Q: What does detailed balance with unit sticking on optB88-vdW//rev-vdW-DF2 give for Al(C2H5)2(hfac) adsorbed on Al/Cu-terminated θ-CuAl2(101) (hfac: hexafluoroacetylacetonate) (remark: the same calculation in rev-vdW-DF2 missed its lab check on binding energies)?
A: The log10(k_des/s⁻¹) at 200 °C is -1.4, the log10(k_des/s⁻¹) at 300 °C is 2.4 and the log10(k_des/s⁻¹) at 400 °C is 5.0.

Q: What does DFT-r2SCAN give for an O atom (bonded to 3 Ga; 2.72 Å from the defect) at an O vacancy (charge +2; the missing O was bonded to 3 Ga; nearest metals Ga at 1.6 Å, Ga at 2.4 Å, Ga at 3.1 Å, In at 3.3 Å and Ga at 3.6 Å) in indium gallium oxide (amorphous, 1 In per 5 Ga) (remark: not checked against measurements; a learned potential made the glass; includes a lasting rearrangement of the glass; without the cell's charged background, about 0.2 eV higher per unit of positive charge; with the core hole its sign may differ)?
A: The initial-state O 1s binding energy relative to the average for oxygen in the defect-free film is 0.17 eV and the initial-state O 1s core-level binding energy shift relative to the same atom in the defect-free structure is -0.46 eV.

Task: estimate the DFT-PBEsol result for the band of the twist of CH2 bonded to two C (mixed with the rock of CH3 bonded to C; one mode per cell) at the reacting site after the step O-H* + Ru(EtCp)2 → O-Ru(EtCp)* + EtCpH on hydroxylated α-Al2O3(0001), with 15.3 bridging OH per nm² (1.4 nm² cell) (remark: not checked against measurements; the product may have lower forms; rough, from few k-points).
Answer: in-plane IR intensity per cell (x + y) 2.2 km/mol

Task: estimate the RPBE//rev-vdW-DF2 result for adsorbed cyclo-CCCH2CH2CHCHCH2CH2 on the (100) surface of iridium (remark: the same calculation in rev-vdW-DF2 missed its lab check).
Answer: ΔE_form (ref. CH4(g) and H2(g)) 8.77 eV

Task: estimate the r²SCAN+rVV10 result for an N atom (bonded to 2 C and Hf, and to Ta of the surface; N-C 1.47 to 1.48 Å, N-Hf 2.13 Å, N-surface Ta 2.37 Å) of intact adsorbed Hf(NEtMe)4 on bare, distorted (100) surface of cubic TaN (surface coverage 0.65 nm⁻²) (remark: the thin slab distorts; the surface is metastable, as it has a lower form).
Answer: vertical position with respect to the top non-H surface atom prior to adsorption 1.7 angstrom

Task: estimate the r²SCAN on r²SCAN+rVV10 geometries result for a surface Rh atom (bonded to 9 Rh, and to N of the adsorbate; 0.1 Å above the adsorbate-free surface's top heavy atom; one of 2 alike) beside the adsorbed product of the step NH2* → NH* + H* (earlier: NH2 is adsorbed alone) on clean (111) surface of rhodium (surface coverage 1.01 nm⁻²) (remark: the product may have lower forms).
Answer: ground-state QTAIM charge of Rh 0.14 e and Bader charge of Rh with the core hole (hole charge included) 0.01 e

Task: estimate the DFT-r2SCAN result for Si on Hf's site next to interstitial O in HfZrO4 (Pc) (polar orthorhombic phase, Hf and Zr in alternate (001) planes, charge +2, at a 4-fold site of O, C1 symmetry, local vibrational mode: the 2nd highest of 5) (remark: its lab check passed, but had no case like this).
Answer: isotopic shift Δν in the harmonic approximation (³⁰Si relative to ²⁸Si at the Si atom of the defect) -12.1 cm-1 and ¹⁶O → ¹⁸O isotope shift of the harmonic frequency for an O atom 1.63 Å from the defect Si atom -17.7 cm-1

Q: What does r²SCAN+rVV10 give for the reaction As-As + HF → As-F + H-As of one molecule with one As-As bond in As2Se3 with an amorphous structure (at one 2.52 Å bond picked as typical, with the attacked As bonded to 2 Se and 1 As, and the leaving As to 2 Se and 1 As at angles of 93° and 106° to the bond, before the molecule comes) (remark: a learned potential made the glass)?
A: The Bader charge on the attacked As atom is 0.33 e and the AIM charge on the departing arsenic atom is 0.30 e.

Q: What does r²SCAN+rVV10 on rev-vdW-DF2 geometries give for an ordered monolayer of the thiol C12H10S (R-SH → RS* + H*, R = biphenyl-4-yl, H* on a surface anion) on pristine (110) surface of rutile TiO2 (5.23 molecules/nm², 2 per cell) (remark: this kind of calculation missed its lab check; sensitive to the slab's thickness; such changes were mostly too negative; not every molecule is bonded to the surface; protons moved, so the layer isn't quite the equation's product; may be far off, as the layer closes the slab's gap)?
A: The coating-induced vacuum level shift without band bending is -0.71 eV.

Q: What does rev-vdW-DF2 give for the dissociation of adsorbed SiCl2 into adsorbed SiCl and adsorbed Cl on the Si-terminated (110) surface of Mo3Si precovered with 4.4 Cl per nm² (lateral cell area: 1.35 nm²) (remark: this method missed its lab check on clean surfaces' barriers)?
A: The reaction barrier measured from the adsorbed reactant is 0.48 eV, the activation energy of the reverse reaction from the separately adsorbed products is 0.55 eV and the transition-state energy relative to that on the clean surface, both referenced to the gas phase is -0.09 eV.

Task: estimate the transition-state theory on rev-vdW-DF2//r²SCAN+rVV10 result for the reaction O-TaCl4* + H2 → O-TaHCl3* + HCl (co-reactant's ligand exchange; following O-H* + TaCl5 → O-TaCl4* + HCl; the grafted Ta is bonded to one O and one OH of the surface) on α-cristobalite SiO2(101) slab with 4.9 single Si–OH groups per square nanometer of surface (lateral cell size 1.63 nm²) (remark: r2SCAN+rVV10 missed its lab check on barriers; the products lie above the transition state).
Answer: log10 of the barrier-crossing rate in s⁻¹ per vacant site from the gas phase at 100 °C and 1 Torr -12.9, log10 of the barrier-crossing rate in s⁻¹ per vacant site from the gas phase at 200 °C and 1 Torr -9.2, log10 of the barrier-crossing rate in s⁻¹ per vacant site from the gas phase at 300 °C and 1 Torr -6.8 and log10 of the barrier-crossing rate in s⁻¹ per vacant site from the gas phase at 400 °C and 1 Torr -5.1

Q: What does HISS give for a Zn–vacancy defect pair (Zn_Ga–V_Ga) in GaAs (total magnetic moment 2 μB for q = 0 and 1 μB for q = -1) (remark: the same atoms are lower as another defect; it has rearranged away from the named sites; this method missed its lab check)?
A: The E(−1/0) - E_VBM is 0.74 eV and the E_CBM - E(−1/0) is 0.98 eV.

Q: What does PBE0-D3(BJ)/SMD//B3LYP-D4 give for H3O⁺-mediated hydrolytic cleavage of the Si–Si bond in the silicon model cluster Si(SiH3)2F-SiH3 in aqueous acid (3 extra explicit H2O, [etchant] = 1 M, associative pathway) (remark: this method missed its lab check; a structure keeps a stray imaginary mode; probably too high, as the hydronium must stay beside the bond)?
A: The ΔG(INT) vs. separated reactants (adduct, 25 °C) is 97.2 kJ/mol.

Task: estimate the ωB97M-V//ωB97X-D3(BJ) result for gaseous W(CO)5(NMe3)⁻ (anion of: pentacarbonyl(trimethylamine)tungsten).
Answer: lowest-energy spin multiplicity 2

Task: estimate the DFT-r2SCAN result for diamond (Fd-3m) with Sb on 0.781% of the C sites (1.4×10²¹ cm⁻³) (periodic array of neutral dopants, at the undoped r2SCAN lattice, no spin-orbit coupling) (remark: the same calculation in HSE06 missed its lab check).
Answer: calculated band-gap change ΔEg for jellium electron doping of the pure host to the same carrier concentration -0.007 eV, optical effective mass of the undoped host with the same number of electrons added in a jellium background 0.410 mₑ and unscreened plasma energy Ep of the undoped host with an equal conduction-electron density on a uniform positive background 2.16 eV

Task: estimate the r²SCAN on r²SCAN+rVV10 geometries result for a slab model of the orthorhombic Pbcn HfO2 (011) surface (free-standing, 8 cation layers) (indexed with a = 4.9 Å, b = 5.7 Å, c = 5.2 Å, coverage of 3 H2O per 38 Å² on each surface) (remark: not checked against measurements).
Answer: total energy referenced to the bulk monoclinic (P21/c) crystal and isolated H2O molecules at T = 0 K 47.9 meV per cation and energy of the parent bulk crystal relative to the bulk monoclinic (P21/c) phase 92.7 meV per cation